Simulation summary

We ran rev-vdW-DF2 on the Mo(111) slab with a single Sn-for-Mo substitution at 0.7 Å depth and found that its vertical position of Sn above the clean surface's outermost atoms is -0.21 angstrom, its Sn off-centering distance is 0.51 angstrom, its d_min(Sn–Mo) is 2.78 angstrom, its Bader charge on Sn is -0.24 e and its greatest distance moved by a host atom is 0.20 angstrom.
When SiH4 adsorbed on dried amorphous SiO2, with strained, exposed Si and 1.4 free OH per nm² (1.45 nm² cell, gas at 10 Pa) is calculated with transition-state theory on r²SCAN+rVV10 (remark: not checked against measurements; one patch of a glass that a learned potential made; the slab has a lower form), the common logarithm of the fraction of sites occupied by the intact molecule at equilibrium at 250 °C, disregarding reactions is -7.5.
When a Zn atom (bonded to 4 O at 1.85 to 2.25 Å) in amorphous In-Ga-Zn oxide (In:Ga:Zn = 1:1:4) (defect-free, quenched sample 2) is calculated with r²SCAN (remark: such values missed their lab check; a learned potential made the glass), the ⁶⁷Zn quadrupole coupling constant (C_Q) is 34.4 MHz and the electric field gradient asymmetry parameter is 0.43.
We ran GGA-PBEsol on Mg and Hf co-doped wurtzite Al0.75Sc0.25N (8.33% and 8.33% of cation sites, respectively) (zero pressure, one Al28Sc12Hf4Mg4N48 SQS, single-domain state) (remark: not checked against measurements) and found that its e33 is 2.97 C/m², its e31 is -0.79 C/m², its e15 is -0.25 C/m² and its e31,f is -3.20 C/m².
We ran r²SCAN on the Rh2Si-terminated MnP-type RhSi(101) / 7 atomic planes of N-terminated rock-salt TiN(111) / Rh2Si-terminated MnP-type RhSi(101) junction (bottom-to-top order, 4:14:4 commensurate interface supercell (surface cells per layer), max. strain 3.8%, layer-to-layer twist of close-packed rows 8°, then 8°, top and bottom electrodes aligned) (remark: this method missed its lab check; an idealized interface; a lower structure may exist) and found that its adhesion work between TiN and the top RhSi is 1.95 J/m2.
When the reaction O-H* + MoO2Cl2 → O-MoO2Cl* + HCl (first ligand exchange) on Si(100)-(2×1), with one OH and one H on each dimer, and every OH on the same side of the row (1.18 nm² cell) is calculated with transition-state theory on HSE06-D3(BJ)//r²SCAN+rVV10 (remark: r2SCAN+rVV10 missed its lab check on barriers), the log10 of the rate constant in s⁻¹ from the adsorbed state at 400 °C is 8.2.
When the gas-phase ion-pair formation e⁻ + RuS → Ru⁺ + S⁻ + e⁻ is calculated with ωB97M-V//ωB97X-D3(BJ) (remark: not checked against measurements; unsure, as CCSD(T) disagrees; includes a large, rough spin-orbit shift; an atom's spin-orbit lowering may be too small), the thermochemical threshold at 0 K is 8.68 eV.
When a freestanding 0.95 nm (11-20) film of Ru (P63/mmc) (7-atomic-layer film with current flowing along [1-100] at 300 K) is calculated with PBEsol on rescaled r²SCAN geometries (remark: not checked against measurements; functionals differ widely on its moments), the ballistic electrical conductance per unit width with a rigid -0.2 eV shift of the Fermi level is 9.32 G₀/nm, the ballistic electrical conductance per unit width with a rigid -0.1 eV shift of the Fermi level is 10.5 G₀/nm, the ballistic electrical conductance per unit width with a rigid +0.1 eV shift of the Fermi level is 9.36 G₀/nm and the ballistic electrical conductance per unit width with a rigid +0.2 eV shift of the Fermi level is 9.36 G₀/nm.